{"compound": "Ag₂MgS₄Sn", "space_group": "P4̄2m", "method": "DFT (r2SCAN)", "mean atomic volume [Å^3/atom]": 23.9}
{"compound": "silver zirconium phosphate (AgZr₂(PO₄)₃)", "space_group": "R3̄c", "method": "DFT (r2SCAN)", "mean atomic volume [Å^3/atom]": 14.4}